Crystal & Case & Theory & Remark & Total electron-impact ionization cross section Q_ion(50 eV) [Å²] & Total electron-impact ionization cross section Q_ion(70 eV) [Å²] & Total electron-impact ionization cross section Q_ion(100 eV) [Å²] & Total electron-impact ionization cross section Q_ion(200 eV) [Å²] & Total electron-impact ionization cross section Q_ion(500 eV) [Å²] & Total electron-impact ionization cross section Q_ion(1000 eV) [Å²] \\
\hline
gaseous Mo(OH)2 & name: dihydroxomolybdenum & binary-encounter-Bethe (BEB) theory on G0W0 levels//ωB97X-D3(BJ) & not checked against measurements & 9.69 & 10.3 & 10.2 & 8.35 & 5.06 & 3.11 \\
gaseous CoCp & name: (cyclopentadienyl)cobalt & binary-encounter-Bethe (BEB) theory on G0W0 levels//ωB97X-D3(BJ) & not checked against measurements & 16.2 & 17.3 & 17.1 & 14.3 & 8.88 & 5.55 \\
gaseous RhCp(CO)(thf) & name: carbonyl(cyclopentadienyl)(tetrahydrofuran)rhodium & binary-encounter-Bethe (BEB) theory on Hartree-Fock orbitals with an ωB97M-V threshold & not checked against measurements & 28.3 & 30.4 & 30.1 & 24.5 & 14.7 & 8.99 \\
gaseous Mo(EtCp)2H & name: bis(ethylcyclopentadienyl)hydridomolybdenum & binary-encounter-Bethe (BEB) theory on G0W0 levels//ωB97X-D3(BJ) & not checked against measurements & 43.0 & 44.6 & 42.8 & 33.3 & 19.3 & 11.6 \\
gaseous Ta(O)Me2 & name: dimethyloxotantalum & binary-encounter-Bethe (BEB) theory on G0W0 levels//ωB97X-D3(BJ) & not checked against measurements & 12.9 & 13.5 & 13.1 & 10.4 & 6.13 & 3.72 \\
gaseous Fe(iPr-amd)2 & name: bis(N,N'-diisopropylacetamidinato)iron & binary-encounter-Bethe (BEB) theory on G0W0 levels//ωB97X-D3(BJ) & not checked against measurements & 56.4 & 59.9 & 58.5 & 46.9 & 27.9 & 17.0 \\
gaseous Ir(acac)(CO) & name: (acetylacetonato)(carbonyl)iridium & binary-encounter-Bethe (BEB) theory on G0W0 levels//ωB97X-D3(BJ) & not checked against measurements & 25.0 & 26.6 & 26.2 & 21.3 & 12.7 & 7.79 \\
gaseous SiH2(OMe2) & name: (dimethyl ether)dihydridosilicon & binary-encounter-Bethe (BEB) theory on G0W0 levels//ωB97X-D3(BJ) & not checked against measurements & 12.4 & 12.8 & 12.1 & 9.37 & 5.39 & 3.25 \\